Within r2SCAN, the (10-12) surface of K3BrCl2 (P-3m1) is found to have a surface energy σ of 0.14 J/m².

TaNbMo (Fmm2) was studied in r2SCAN, where its mean atomic volume equals 17.1 Å³ per atom.